Simulation summary

Crystal	Case	Theory	Remark	Result
otherwise clean c(4×4)α-reconstructed GaAs(001)	reaction PH3(g) + Cl* → PH2* + HCl(g) (exchange with a surface group; the molecule's H atom bonds to the surface group's Cl atom, and the rest of the molecule stays on the surface) at a surface Ga atom, H adsorbed on an adjacent As atom, dimer at the centre of its block, A = 1.28 nm²	RPBE//r2SCAN+rVV10	not checked against measurements; includes a rearrangement after desorption	desorption energy E_des (gaseous product) -0.55 eV
monoclinic ZrO2(-111) surface, hydroxylated to 2.3 terminal OH nm⁻² and 2.3 bridging OH nm⁻², with 2.3 H2O nm⁻²	reaction O-H* + ZrCp(NMe2)3 → O-Zr(C5H5)(NMe2)2* + HNMe2 (first ligand exchange), 1.33 nm² surface cell	rev-vdW-DF2//r2SCAN+rVV10	not checked against measurements; includes a rearrangement after desorption	desorption energy E_des (gaseous product) -0.34 eV
Si(111), with one H on each top Si atom	etch step (*Si)SiBr3 + Br(g) → *Si• + SiBr4(g) (Br• breaking the last Si-Si back bond; once the site has reacted with 2 HBr), 1.15 nm² cell	r2SCAN+rVV10	not checked against measurements; the path was followed in a higher electronic state	desorption energy of the product molecule 0.37 eV
β-Si3N4 (0001) slab with 6.0 surface NH2 and 6.0 surface NH per square nanometer	etch step (*N)2(*NH)SiF + HF(g) + H2O(g) → (*N)(*NH)SiF2 + *NH + H2O(g) (HF breaking the Si-N back bond (to *N), with H2O as the proton's relay), 1.50 nm² surface cell	ωB97M-V//r2SCAN+rVV10 with a CCSD(T) cluster correction	not checked against measurements; a better way to the gas may need less	desorption energy of the product molecule 0.43 eV
AlN(0001) with 75% of the top-layer Al atoms terminated by OH and 25% by H2O	etch step *Al + *OH + HCl(g) → *Al-Cl + H2O(g) (HCl turning OH into H2O), 1.00 nm² surface cell	RPBE//r2SCAN+rVV10	not checked against measurements; includes a rearrangement after desorption; other bonds change too; the polar slab has an unscreened field; the surface is metastable, as it has a lower form	desorption energy E_des of the volatile product -0.65 eV
a-SiO2 with a free-OH surface coverage of 1.4 groups/nm²	etch step (*O)2Si(OH)2 + H2O(g) + H2O(g) → (*O)Si(OH)3 + *OH + H2O(g) (H2O breaking the Si-O back bond, with a second H2O as the proton's relay; once the site has reacted with 1 H2O), Si site with initial Si-O bond lengths of 1.61, 1.62, 1.63 and 1.63 Å, cleavage of the 1.63 Å bond, 1.45 nm² surface cell	rev-vdW-DF2//r2SCAN+rVV10	not checked against measurements; a better way to the gas may need less; one patch of a glass that a learned potential made; one site of one small amorphous model; the surface is metastable, as it has a lower form	desorption energy E_des of the volatile product 0.45 eV
4H-SiC(0001), with one OH on each top Si atom	reaction O-H* + Ti(NMe2)4 → O-Ti(NMe2)3* + HNMe2 (first ligand exchange), 0.98 nm² cell	RPBE//r2SCAN+rVV10	not checked against measurements; includes a rearrangement after desorption; on the hexagonally stacked one of this polytype's two terraces	desorption energy E_des (gaseous product) -1.39 eV
bare zinc-blende ZnS(110)	etch step *Zn + *SH + HCl(g) → *Zn-Cl + H2S(g) (HCl turning SH into H2S; once the site has reacted with 1 HCl), 1.22 nm² cell	RPBE//r2SCAN+rVV10	not checked against measurements; a better way to the gas may need less; the product is barely a minimum	desorption energy of the product molecule -0.47 eV
amorphous Si2N2O with 1.7 NH2, 3.4 OH and 3.4 NH per nm²	etch step (*NH)(*O)SiF2 + HF(g) + HF(g) → (*NH)SiF3 + *OH + HF(g) (HF breaking the Si-O back bond, with a second HF as the proton's relay; once the site has reacted with 1 HF), at the Si that starts bonded to F at 1.58, F at 1.60, O at 1.62 and N at 1.68 Å, whose 1.62 Å bond breaks, 1.18 nm² cell	HSE06-D3(BJ)//r2SCAN+rVV10	not checked against measurements; a better way to the gas may need less; its edge-sharing tetrahedra may be unusually reactive; one patch of a glass that a learned potential made; one site of one small amorphous model; the surface is metastable, as it has a lower form	desorption energy E_des of the volatile product 0.62 eV
Ni(111) with 4.8 Cl/nm² on the terrace	etch step *NiCl + *Cl → NiCl2(g) (the Ni is an adatom, and takes Cl from the terrace), 0.83 nm² surface cell	RPBE//r2SCAN+rVV10	not checked against measurements; the open-shell product is less sure	desorption energy of the product molecule 1.27 eV; desorption energy of the gaseous product relative to its most stable adsorbed state found 1.52 eV
hydroxylated α-Al2O3(0001), with 15.3 bridging OH per nm²	reaction O-H* + Ta(NtBu)(NMe2)3 → O-Ta(NtBu)(NMe2)2* + HNMe2 (first ligand exchange), 1.37 nm² cell	RPBE//r2SCAN+rVV10	not checked against measurements; includes a rearrangement after desorption; other bonds change too	desorption energy of the gaseous byproduct -1.68 eV
amorphous AlOF	ligand transfer F* + SOCl2 → Cl* + SOFCl, which hands Cl to a top Al atom (originally bonded to 4 F and 2 O), 1.39 nm² surface cell	HSE06-D3(BJ)//r2SCAN+rVV10	not checked against measurements; includes a rearrangement after desorption; one site of one small amorphous model; the starting site has a lower form	desorption energy of the product molecule -0.39 eV
MgCl2(10-14) slab	ligand transfer Cl* + Htfac → tfac* + HCl (tfac = trifluoroacetylacetonate), which hands tfac to a top Mg atom (originally bonded to 5 Cl), 1.56 nm² surface cell	RPBE//r2SCAN+rVV10	not checked against measurements; includes a rearrangement after desorption	desorption energy of the product molecule -0.24 eV
clean GaN(10-10) apart from one Al atom occupying the nearest like top-layer site not bonded to the site	reaction NH3(g) + CH3* → NH2* + CH4(g) (exchange with a surface group; the molecule's H atom bonds to the surface group's C atom, and the rest of the molecule stays on the surface) at a surface Ga atom, adjacent N-H group, surface supercell of 1.32 nm²	rev-vdW-DF2//r2SCAN+rVV10	not checked against measurements; includes a rearrangement after desorption	desorption energy E_des (gaseous product) -0.22 eV
Co(0001) with 1.2 F/nm² on the terrace	etch step *Co + *F → CoF(g) (the Co is an adatom, and takes F from the terrace), 0.84 nm² surface cell	r2SCAN+rVV10	not checked against measurements; its electronic state is in doubt; the open-shell product is less sure	desorption energy of the gaseous product relative to its most stable adsorbed state found 4.03 eV
bare In0.5Ga0.5As(110)	etch step *Ga + *AsH2 + HF(g) → *Ga-F + AsH3(g) (HF turning AsH2 into AsH3, with its F going to Ga; once the site has reacted with 2 HF), 1.46 nm² cell	r2SCAN+rVV10	not checked against measurements; a better way to the gas may need less; the alloy is an ordered stand-in	desorption energy E_des of the volatile product 0.89 eV